Calculated properties

1. PbSeO3 (space group P21/m), Au substituting for Pb, 1 in 6: PBE0 theoretical gap between the highest occupied and lowest unoccupied levels 2.337 eV, total spin moment per cell 1 μ_B, maximum site-projected spin moment 0.529 μ_B
2. rubidium auride (space group Pm3̄m), gold-site platinum, with 25% platinum: DFT-HSE06 (remark: doubtful: the moment doesn't fit the electron count, so bands are partly filled on this k-mesh) theoretical gap between the highest occupied and lowest unoccupied levels 0.000 eV, total spin moment per cell 0.556 μ_B, maximum site-projected spin moment 0.338 μ_B
3. EuY2Se4 (space group I-42d): DFT-PBE theoretical gap between the highest occupied and lowest unoccupied levels 0.192 eV
4. In2SbAs (space group P-4m2), neutral As interstitial, 32-atom cell: DFT-PBE theoretical gap between the highest occupied and lowest unoccupied levels 0.000 eV
5. ordered Sn₀.₂₅Ge₀.₇₅ (space group P3̄m1): DFT-HSE06 (remark: doubtful: the step to a band edge, which was taken from another method's bands, may not hold here) theoretical gap between the highest occupied and lowest unoccupied levels 0.000 eV
6. WMo₂Si₆ (space group C222), silicon-site aluminum (next to 2 Mo, 5 Si and 3 W), with 16.7% aluminum: DFT-PBE theoretical gap between the highest occupied and lowest unoccupied levels 0.000 eV
7. In₂Ga₃AlAs₆ (space group P3m1), neutral gallium-on-arsenic antisite (site 4 of 6), simulation box of 36 atoms: DFT-PBEsol (remark: doubtful: the moment doesn't fit the electron count, so bands are partly filled on this k-mesh) theoretical gap between the highest occupied and lowest unoccupied levels 0.000 eV
8. SnGe₄Si (space group P3m1), silicon-site aluminum, on 1 of 4 sublattice sites: revPBE+D3(BJ)-ATM theoretical gap between the highest occupied and lowest unoccupied levels 0.000 eV